Simulation summary

Task: estimate the SevenNet-l3i5 (machine-learned potential) result for AuCuSn₂ (space group Pnnm, orthorhombic).
Answer: shear modulus (Hill average) 17.49 GPa and Young's modulus (Hill average) 48.68 GPa